Crystal & Symmetry & Method & Formation energy [eV per atom] \\
\hline
CaB$_2$N$_2$H$_{10}$ & C2 & r2SCAN+rVV10 & -0.50 \\
Sc$_3$RhAu$_2$ & P4/mmm & r2SCAN & -0.91 \\
Mg$_{14}$GaSi & P-6m2 & r2SCAN & 0.01 \\
GdYbSe$_3$ & Cmcm & r2SCAN+rVV10 & -2.02 \\
Cs$_2$MnTiTe$_4$ & Fddd & r2SCAN+rVV10 & -1.02 \\
RbLiOsO$_4$ & I-4 & r2SCAN & -1.49 \\
Ca3PtCu3 & C2/m & r2SCAN & -0.34 \\
Rb$_2$Cu$_2$Si$_8$O$_{19}$ & P2$_1$/m & r2SCAN+U & -2.75 \\
Nb$_6$GaC$_4$ & Cmcm & r2SCAN & -0.64 \\
Na2Mg(H2P2O7)2·4H2O & P21/m & r2SCAN+rVV10 & -1.83 \\
Mn5Sb(PO4)6 & P1 & r2SCAN+U & -2.28 \\
Ba$_2$Ni(BO$_3$)$_2$ & R-3m & r2SCAN+U & -2.72 \\
Na$_3$NbSe$_4$ & P-43m & r2SCAN+rVV10 & -1.05 \\
CsKGa$_2$I$_8$ & R-3 & r2SCAN+rVV10 & -1.00 \\
NiPtCl$_6$ & P-31c & r2SCAN+U+rVV10 & -0.79 \\
Sr$_3$MgZn$_8$ & R3m & r2SCAN & -0.14 \\